DFT results

When Pt incorporated on the Zn sublattice in zincite (ZnO) (charge +1, spin 1/2, about Cs symmetry, nucleus: Pt with 5 O at 2.03 to 2.21 Å, part of the defect and with the most spin) is calculated with DFT-HSE06 (remark: transition-metal guests' couplings missed their lab check; much of the isotropic part may be the PAW potential's error; the orbital term is left out, and may be large), the principal ¹⁹⁵Pt hyperfine value (smallest in size) is 800 MHz, the principal ¹⁹⁵Pt hyperfine value (middle in size) is 1011 MHz, the principal ¹⁹⁵Pt hyperfine value (largest in size) is 1609 MHz and the core-polarization part of the isotropic ¹⁹⁵Pt hyperfine coupling is -1048 MHz.

We ran B2GP-PLYP-D3(BJ)//ωB97X-D3(BJ) on gaseous TeCl4 (name: tellurium tetrachloride) and found that its adiabatic electron affinity is 3.34 eV.

When the reaction Si-N + NH3 → Si-NH2 + H-N of one molecule with one Si-N bond in a-SiCN:H (21 at.% H, Si46N32C26H28) (mean from a sample of 3 typical bonds) is calculated with PBE0-D3(BJ) on r2SCAN+rVV10 geometries (remark: the same calculation in r2SCAN+rVV10 missed its lab check on reaction energies; the glass is a bond-switching model; this glass's gap and easiest reactions may be those of defects; many such bonds gave no path; at some sites the attacked bond doesn't fully break), the reaction energy (from the free gas and the empty glass, negative if favourable) is 1.28 eV.

We ran transition-state theory on optB88-vdW//r2SCAN+rVV10 on diethyl sulfide adsorbed on methylated amorphous SiO2 (a model of SiOCH), with 2.8 Si-CH3 and 1.4 OH per nm² (1.45 nm² cell, gas at 10 Pa) (remark: not checked against measurements; one patch of a glass that a learned potential made; the slab may have a lower form) and found that its log10 of the equilibrium fractional coverage by the intact molecule, ignoring reactions (250 °C) is -4.1.

We ran ωB97M-V//PBE0-D3(BJ) on gaseous Rh(Me-amd)(CO)2 (Me-amd: N,N'-dimethylacetamidinate) and found that its ground-state spin multiplicity is 1.

When the metal atom (of those within 4 Å) whose 1s level changes most at interstitial H (charge +1) in amorphous Ga-Zn-O with Ga:Zn = 1:2 is calculated with LAK ΔSCF on r2SCAN geometries (remark: not checked against measurements; a learned potential made the glass; without the cell's charged background, about 0.2 eV higher per unit of positive charge; most sites include a lasting rearrangement of the glass), the core-level Ga 2p binding-energy shift (relative to its element's mean in the defect-free film, mean over 5 sites where that is Ga) is 0.15 eV, the core-level Ga 2p binding-energy shift (relative to its element's mean in the defect-free film, lowest of 5 sites where that is Ga) is -0.11 eV and the core-level Ga 2p binding-energy shift (relative to its element's mean in the defect-free film, highest of 5 sites where that is Ga) is 0.47 eV.

When the removal of one surface atom as AlCl(g) on Cl-adsorbed Al(110) (θ = 6.7 Cl/nm², initially adsorbate-free surface) (simulation cell with a 0.90 nm² cross-section parallel to the surface) is calculated with rev-vdW-DF2//r2SCAN+rVV10 (remark: not checked against measurements; an upper bound), the removal energy (at the easiest site found, with any ligands taken from the surface) is 1.99 eV.

When an O atom (bonded to 1 In, 1 Ga and 1 Zn; 3.52 Å from the defect) at interstitial H (charge -1; as a hydroxyl; nearest metals Zn at 2.6 Å, Zn at 2.7 Å, In at 2.7 Å, In at 2.9 Å and Zn at 3.4 Å) in non-crystalline InGaZnO4 is calculated with DFT-r2SCAN (remark: not checked against measurements; a learned potential made the glass; it may ionize in a larger cell; metals trap two of the electrons, and in HSE06 such forms are almost never as stable as charge +1; without the cell's charged background, about 0.2 eV higher per unit of positive charge; with the core hole its sign may differ), the initial-state O 1s binding-energy shift (relative to its element's mean in the defect-free film) is -0.76 eV and the initial-state O 1s binding-energy shift (relative to the same atom without the defect) is -0.20 eV.

When a free-standing (100) film of 6 cation layers cut from body-centred tetragonal (P42/mnm) GaN (Miller indices referred to a 5.5 × 5.5 × 3.2 Å cell, 2×1 surface cell, 2 HF adsorbed per 35 Å² cell on each surface) is calculated with r2SCAN+rVV10 (remark: not checked against measurements), the surface energy (mean of both faces, relative to the crystal and free HF at 0 K) is -0.6 J/m2, the energy relative to the bulk wurtzite (P63mc) phase and free HF at 0 K is 12.5 meV per cation, the energy of the crystal that it was cut from relative to the bulk wurtzite (P63mc) phase is 125.9 meV per cation and the energy change from the bare film (per HF taken up, negative if favorable) is -2.302 eV.

We ran DD-PBE0 on HSE06 geometries on an interstitial H atom in α-quartz GeO2 (P3121, No. 152) (charge 0, spin 1/2, about C1 symmetry, nucleus: O with 2 Ge at 1.73 to 1.78 Å, 1.78 Å from the atom with the most spin) (remark: this charge is never the stable one) and found that its isotropic ¹⁷O hyperfine coupling a is -57.4 MHz, its axial ¹⁷O hyperfine coupling b (A∥ = a + 2b) is -7.01 MHz, its quadrupole coupling eQVzz/h of ¹⁷O is -7.50 MHz and its net spin on the atom (in its Voronoi cell) is 0.042 electrons.

When the second transition state in the aqueous cleavage of the Si-O bond of Si(CH3)3-OSi(OH)3 (a cluster model of a silylated oxide or low-k film) by water (helped by ethylenediamine) (3 further explicit waters, etchant at 1 mol/L, associative path; at this point: Si-O breaks) is calculated with B3LYP-D4/C-PCM, the Si-O distance (bond to the leaving group) is 2.291 Å and the magnitude of the imaginary frequency is 78 cm-1.

We ran ωB97M-V//ωB97X-D3(BJ) on gaseous SiMeF (name: fluoro(methyl)silicon) and found that its adiabatic electron affinity is 0.26 eV.

When the reaction Ru(chd)(CO)3 → RuC9H8O3(NH2)* (in which the surface's Si-N bond parts, with what it took from the surface in brackets; Ru(chd)(CO)3 = tricarbonyl(1,3-cyclohexadiene)ruthenium) at a full inhibitor layer of butanal (bound by butanal → C4H8O*; 0.9 per nm²) on amorphous Si3N4 with 4.3 NH2 and 4.3 NH per nm² (1.16 nm² cell) is calculated with optB88-vdW//r2SCAN+rVV10 (remark: not checked against measurements; its edge-sharing tetrahedra may be unusually reactive; one patch of a glass that a learned potential made; the slab has a lower form), the transition-state energy (relative to the separated reactants) is 0.35 eV, the activation barrier (from the adsorbed state) is 1.34 eV, the shift of the transition-state energy by the inhibitor (inhibited less uninhibited surface, each at its best site) is -0.44 eV and the reaction energy (from the separated reactants to the adsorbed products) is -0.03 eV.

We ran ωB97M-V//ωB97X-D3(BJ) on the gas-phase dissociative electron attachment e⁻ + AlHPh → AlPh⁻ + H (remark: not checked against measurements) and found that its thermochemical threshold energy at 0 K is 1.70 eV.

When the gas-phase reaction Zn(acac)2(SMe2) → Zn(acac)2 + Me2S (acac: acetylacetonato) is calculated with CCSD(T)//PBE0-D3(BJ) (remark: not checked against measurements), the bond dissociation enthalpy at 298 K is 28.9 kJ/mol.

We ran DFT-r2SCAN on an O atom (bonded to 2 In and 1 Ga; 3.30 Å from the defect) at an O vacancy (charge 0; the missing O was bonded to 1 In and 3 Ga; nearest metals In at 1.8 Å, Ga at 2.0 Å, Ga at 2.3 Å, Ga at 2.3 Å and Zn at 3.5 Å) in amorphous InGaZnO_x (In/Ga/Zn molar ratio 2/3/1) (remark: such values missed their lab check; a learned potential made the glass) and found that its quadrupole coupling C_Q of ¹⁷O is 5.26 MHz and its field-gradient asymmetry η is 0.50.

When polar Pca2₁ HfO2 containing Ca on 3.12% of cation sites together with compensating O-site vacancies on 1.56% of O sites (biaxially strained (+1%) (111) film, single Hf31CaO63 SQS, coherent polarization reversal, O-crossing path through Pbcm (cation planes traversed)) is calculated with r2SCAN+rVV10 (remark: this method missed its lab check; real films switch at far lower fields), the intrinsic coercive field from the path's steepest slope (forward) is 19.8 MV/cm and the intrinsic coercive field from the path's steepest slope (backward) is 18.3 MV/cm.

We ran harmonic transition-state theory on RPBE//rev-vdW-DF2 on the elementary step BF(ads) + H(ads) → HF(ads) + B(ads) on Mo(111) (remark: only an estimate, as no saddle converged) and found that its log10 of the forward rate constant in s⁻¹ (200 °C, per site at unit coverages) is -3.9, its log10 of the forward rate constant in s⁻¹ (300 °C, per site at unit coverages) is -1.1, its log10 of the forward rate constant in s⁻¹ (400 °C, per site at unit coverages) is 0.9 and its log10 of the backward rate constant in s⁻¹ (300 °C, per site at unit coverages) is 10.2.

When a substitutional Ga impurity paired with an interstitial C atom in diamond cubic Si (Fd-3m, No. 227) (charge 0, spin 1/2, about C2v symmetry, nucleus: Si with 4 Si at 2.36 to 2.37 Å, 4.95 Å from the atom with the most spin, mean of 4 alike) is calculated with DFT-HSE06 (remark: the isotropic part lacks core polarization), the principal ²⁹Si hyperfine value (smallest in size) is -4.56 MHz, the principal ²⁹Si hyperfine value (middle in size) is -4.73 MHz and the principal ²⁹Si hyperfine value (largest in size) is -5.27 MHz.

When the reaction BuPO3H2 → O2P(OH)Bu* + H* (by O-H scission; BuPO3H2 = butylphosphonic acid) on bare Co(0001) (1.47 nm² cell) is calculated with RPBE//r2SCAN+rVV10 (remark: r2SCAN+rVV10 missed its lab check on barriers), the activation barrier (from the adsorbed state) is 0.40 eV and the transition-state energy (relative to the separated reactants) is 0.60 eV.

When the gas-phase dissociation Sn(O)Me2 → SnMe2 + O is calculated with CCSD(T)//ωB97X-D3(BJ) (remark: not checked against measurements), the bond dissociation energy at 0 K is 3.72 eV.

When an O atom (bonded to 1 In, 1 Ga and 1 Zn; 3.05 Å from the defect) at an O vacancy (charge 0; the missing O was bonded to 2 Ga and 1 Zn; nearest metals Ga at 1.6 Å, Ga at 1.6 Å, Zn at 2.4 Å, Zn at 3.2 Å and Zn at 3.6 Å) in amorphous InGaZnO_x (In/Ga/Zn molar ratio 1/1/2) is calculated with HSE06 on r2SCAN geometries (remark: such values missed their lab check; a learned potential made the glass), the quadrupole coupling C_Q of ¹⁷O is 5.44 MHz.

We ran r2SCAN+rVV10 on the HfCl4/TaC(100) adsorption system with a bare substrate (associative (non-dissociative) adsorption at 0.78 nm⁻²) and found that its shortest bond from adsorbate Cl to surface Ta is 2.64 Å, its shortest bond from adsorbate Hf to surface C is 2.08 Å and its largest change in Hf-Cl bond length on adsorption is 0.164 Å.

When La incorporated on the Al sublattice paired with an O vacancy in sapphire (Al2O3) (charge 0, atom: Al with 5 O at 1.83 to 2.03 Å, 1.9 Å from the defect) is calculated with r2SCAN ΔSCF (remark: such values missed their lab check, which had only other elements), the core-level Al 2p binding-energy shift (relative to the perfect crystal) is -1.01 eV, the initial-state part of the Al 2p shift (relative to the perfect crystal) is -0.29 eV and the final-state (screening) part of the Al 2p shift (relative to the perfect crystal) is -0.72 eV.